At the DFT (r2SCAN) level, NaMnB$_{2}$O$_{5}$ [C2/c] shows a volume of 10.4 Å^3/atom.